{"formula": "γ-cobalt orthosilicate", "case": "+2.4% biaxial strain in the (110) plane", "xc": "GGA-PBEsol", "remark": "doubtful", "total energy per atom referenced to zero strain [meV per atom]": 10.97}
{"formula": "Hf3Si3N8", "sg": "R3", "case": "+2.25% shear strain between [0001] and [1-100]", "xc": "PET-OMAD-S (machine-learned potential)", "total energy per atom referenced to zero strain [meV per atom]": 1.418, "shear stress component [GPa]": 1.659}
{"formula": "RhCo4Ni", "sg": "#156", "case": "+0.75% uniaxial strain along [1-100]", "xc": "PET-OMat-S (machine-learned potential)", "total energy per atom referenced to zero strain [meV per atom]": 0.574, "axial stress under uniaxial loading (tensile positive) [GPa]": 2.079}
{"formula": "Mg4GeSiO8", "sg": "#156", "case": "-1.6% uniaxial strain along [0001]", "xc": "PET-MAD-S 1.6 (machine-learned potential)", "total energy per atom referenced to zero strain [meV per atom]": 2.665, "axial stress under uniaxial loading (tensile positive) [GPa]": -4.947}
{"formula": "tin monoxide", "sg": "#31", "case": "-2.4% biaxial strain in the (010) plane", "xc": "DFT-LDA", "total energy per atom referenced to zero strain [meV per atom]": 6.008, "average in-plane stress (tensile positive) [GPa]": -2.394}
{"formula": "moissanite-6H (silicon carbide)", "case": "+2.4% biaxial strain in the (11-20) plane", "xc": "GFN1-xTB (tight binding)", "total energy per atom referenced to zero strain [meV per atom]": 17.90, "average in-plane stress (tensile positive) [GPa]": 10.26}
{"formula": "KNaCl2", "sg": "#164", "case": "+1.5% biaxial strain in the (0001) plane, other dimensions held", "xc": "PET-OMat-S (machine-learned potential)", "total energy per atom referenced to zero strain [meV per atom]": 1.685, "average in-plane stress (tensile positive) [GPa]": 0.629}
{"formula": "In2Ga4ScAlSe12", "sg": "#1", "case": "+0.75% biaxial strain in the (010) plane", "xc": "PBEsol0", "remark": "doubtful: it includes the strain energy of another functional's geometry", "total energy per atom referenced to zero strain [meV per atom]": 0.998}
{"formula": "InGa2PAs2", "sg": "#44", "case": "-1% biaxial strain in the (001) plane", "xc": "PET-OMAD-S+D3(BJ) (machine-learned potential)", "total energy per atom referenced to zero strain [meV per atom]": 1.328, "average in-plane stress (tensile positive) [GPa]": -0.949}
{"formula": "BaSrTi2O6", "sg": "Pmm2", "case": "+0.8% uniaxial strain along [001]", "xc": "rigid-ion Morse (force field)", "remark": "doubtful", "total energy per atom referenced to zero strain [meV per atom]": 0.580, "axial stress under uniaxial loading (tensile positive) [GPa]": 1.880}
{"formula": "Mg3Sb2P4", "sg": "#215", "case": "+3.6% biaxial strain in the (001) plane", "xc": "GGA-PBE", "remark": "doubtful", "total energy per atom referenced to zero strain [meV per atom]": 13.70}
{"formula": "W3MoS8", "sg": "#187", "case": "+3% biaxial strain in the (0001) plane", "xc": "PBE+D3(BJ)", "total energy per atom referenced to zero strain [meV per atom]": 26.64, "average in-plane stress (tensile positive) [GPa]": 8.016}